Calculated properties

Calculations on Sn2SCl2 (space group P2_1/m) with r²SCAN+rVV10 shifted to the HSE06 gap yield a theoretical onset–gap separation (E_onset − E_gap) of 0.49 eV, a direct absorption edge (α = 10 μm⁻¹) of 3.24 eV, an α at 589 nm (direct transitions only) of 0.00 per μm and an ideal solar cell efficiency η (thickness L = 0.5 μm, direct absorption) of 9.3 %.